Computed values

We ran DFT (r2SCAN) on a Mg-on-Al substitution neighboring a La-on-Al substitution in sapphire (Al2O3) (q = -1) and found that its Bader charge of O (one atom 2.7 Å from the defect's centre, the higher in value of 2 sorts there) is -1.58 e, its Bader charge of O (mean over 2 atoms 2.9 Å from the defect's centre) is -1.64 e, its Bader charge of O (one atom 3.4 Å from the defect's centre, the lower in value of 2 sorts there) is -1.66 e, its Bader charge of O (one atom 3.4 Å from the defect's centre, the higher in value of 2 sorts there) is -1.58 e, its Bader charge of O (one atom 3.5 Å from the defect's centre) is -1.63 e and its Bader charge of O (one atom 4.0 Å from the defect's centre) is -1.63 e.
When a surface O atom (bonded to 3 La, and to Al of the adsorbate; 0.8 Å below the adsorbate-free surface's top heavy atom) beside the adsorbed product of the step O-AlMe2* + H2O → O-AlMe(OH)* + CH4 (earlier: AlMe3 monomer binds at O-H and loses Me as CH4) on hydroxylated hexagonal La2O3(0001) with a surface OH concentration of 10.0 × 10¹⁴ cm⁻² (adsorption density 0.83 nm⁻²) is calculated with r2SCAN on r2SCAN+rVV10 geometries (remark: one of several forms of this termination; the surface is metastable, as it has a lower form; the product may have lower forms; a little less sure, as it converged slowly), the Bader charge of O (with the core hole, counting its charge) is -0.89 e.
When an O atom (bonded to N, and to Hf of the surface) of intact adsorbed N2O on fluorinated monoclinic HfO2(001), with 7.6 bridging F per nm² (coverage 0.95 per nm²) is calculated with r2SCAN on r2SCAN+rVV10 geometries (remark: one of several forms of this termination; the surface is metastable, as it has a lower form), the Bader charge of O (ground state) is -0.42 e, the Bader charge of O (with the core hole, counting its charge) is -0.26 e and the adsorbate's gain of Bader electrons with the core hole (which overstates the charge transfer) is 0.13.
We ran r2SCAN on r2SCAN+rVV10 geometries on an O atom (in C10H24N3O3W; bonded to 2 O) of the adsorbed product of the step O-W(NtBu)2(NMe2)* + O3 → O-W(NtBu)2(NMeCH2-OOOH)* (earlier: W(NtBu)2(NMe2)2 binds at O-H and loses NMe2 as HNMe2) on α-cristobalite SiO2(101) with 4.9 single silanols per nm² (coverage 0.61 per nm²) (remark: the product may have lower forms) and found that its Bader charge of O (ground state) is -0.05 e.
We ran DFT (r2SCAN) on a Ti-on-Zr substitution neighboring a Hf-on-Zr substitution in m-O2Zr (charge 0, atom: O with 2 Zr at 2.13 Å, 1 Hf at 2.20 Å and 1 Ti at 2.34 Å, 2.2 Å from the defect) and found that its Bader charge of O (ground state) is -1.32 e and its change in the Bader charge of O (from the perfect crystal) is 0.04 e.
We ran DFT (r2SCAN) on a Ti-on-Hf substitution neighboring a F-on-O substitution in HfO4Zr in Pc, #7 (polar orthorhombic, layer-by-layer Hf/Zr ordering on (001), defect charge +1, O site (nearest neighbors: 2 Hf at 2.04–2.13 Å, 1 Zr at 2.17 Å)) and found that its Bader charge of O (one atom 3.0 Å from the defect's centre) is -1.31 e, its Bader charge of O (mean over 2 atoms 3.1 Å from the defect's centre) is -1.29 e, its Bader charge of O (mean over 3 atoms 3.3 Å from the defect's centre) is -1.33 e, its Bader charge of O (one atom 3.7 Å from the defect's centre) is -1.32 e, its Bader charge of O (one atom 3.9 Å from the defect's centre) is -1.31 e and its Bader charge of O (one atom 4.3 Å from the defect's centre) is -1.35 e.